Within DFT-PBEsol, CaAg2Ga (R-3m) is found to have an elastic stiffness constant C13 of 28.91 GPa, an elastic stiffness constant C33 of 31.31 GPa, an elastic stiffness constant C44 of 21.93 GPa, an isotropically averaged Drude plasma energy of 6.279 eV, an intraband plasma frequency ω_p (E ∥ ab) of 6.582 eV and a Drude plasma energy ħω_p along the c axis of 5.625 eV.
tetragonal Ca4GeTe5 (I4) was studied in DFT-r2SCAN, where its volume per atom equals 32 Å³/atom.
Within rVV10, orthorhombic TiNbB4 (Pmmm) (1 + 1 superlattice) is found to have a volume per atom of 9 Å³/atom.
tetragonal LiRh2NiC (P4/mmm) was studied in DFT (LDA), where its ΔE_f equals 0.0 eV/atom.
Within DFT-PBEsol, cubic MgTi3C (Pm-3m) is found to have a B_0 of 141 GPa.
monoclinic Au2Al2SeS3 (C2) (on the lattice of Ag2Al2SeS3) was studied in MACE-MPA-0 (machine-learned potential), where its frequency of the lowest Γ-point optical mode (negative values denote imaginary frequencies) equals 34.25 cm-1.
Within DFT-HSE06, trigonal Pb2Hg2Se3Te (P3m1) is found to have a volume per atom of 36 Å³/atom.
LiCaP (P-62m) was studied in optB88-vdW, where its ΔE_f equals -1.2 eV/atom.
Within DFT-PBEsol, tetragonal In4As2PSb (I-4) (-1% biaxial strain in the (001) plane) is found to have a frequency of the lowest Γ-point optical mode (negative values denote imaginary frequencies) of 46.09 cm-1.
AuSnBi (F-43m) was studied in DFT-PBEsol, where its ΔE_f equals -0.1 eV/atom.
Within r2SCAN+D3(BJ), triclinic As2OSeS (P1) (-1.6% biaxial strain in the (010) plane) (remark: without LO-TO splitting) is found to have a highest optical phonon frequency at Γ of 739 cm-1.
Within DFT-r2SCAN, rock-salt MgO is found to have a direction-averaged lattice contribution to the thermal conductivity at room temperature of 58.81 W/(m·K) and an average κ_L at room temperature (isotopically pure) of 67.44 W/(m·K). In experiments on it, the thermal conductivity is 37.7 W/(m K) (cubic, 311 K).
cubic ZrNbAl4 (F-43m) was studied in DFT-PBEsol, where its Poisson's ratio (Hill) equals 0.206, its polycrystalline longitudinal elastic wave velocity v_l equals 7.311 km s⁻¹, its v_t (polycrystal) equals 4.448 km s⁻¹ and its Debye temperature from elastic wave velocities equals 575.5 K.
Within DFT-HSE06, rhombohedral Bi2S3 (R-3c) (+1.6% uniaxial strain along [0001], other dimensions held) is found to have a nearest-neighbor distance averaged over all atoms of 2.741 Å, a shortest Bi nearest-neighbour distance of 2.741 Å and a distance from Bi to its farthest first-shell neighbor of 2.921 Å.
trigonal Ti3Sn2S5Se5 (P3m1) (at 2 GPa) was studied in rVV10 (remark: without LO-TO splitting), where its highest optical phonon frequency at Γ equals 335 cm-1.
Ni5Al (Cmmm) (-3% uniaxial strain along [001]) was studied in EAM (force field), where its energy relative to the unstrained structure equals 1.686 meV atom⁻¹ and its σ (uniaxial, tension positive) equals -1.134 GPa.